Q: What does r2SCAN+rVV10 give for La8As4PS3 (space group R-3m)?
A: The L* (CIELAB colour) is 60, the a* (CIELAB colour) is -3, the b* coordinate in CIELAB colour space is -1 and the chroma C* is 3.

Q: What does DFT (r2SCAN) give for tetragonal Mo3Lu2O12 (space group P-421m)?
A: The elastic constant C11 is 122 GPa, the elastic constant C12 is 50.4 GPa, the elastic constant C13 is 42.9 GPa, the elastic constant C33 is 124 GPa, the elastic constant C44 is 33.1 GPa and the elastic constant C66 is 40.1 GPa.

Task: estimate the DFT (r2SCAN) result for cubic AlAgPdSc (space group F-43m).
Answer: average Bader volume of Sc 10.4 Å3, average Bader volume of Pd 23.3 Å3, average Bader volume of Ag 21.4 Å3 and average Bader volume of Al 12.0 Å3

Q: What does DFT (r2SCAN) give for orthorhombic Mg4La3Ca (space group Pmmm)?
A: The Ca 3d partial density of states at the Fermi level per eV per Ca atom is 0.58, the La 5d partial density of states at the Fermi level per eV per La atom is 1.47 and the La 4f partial density of states at the Fermi level per eV per La atom is 0.11.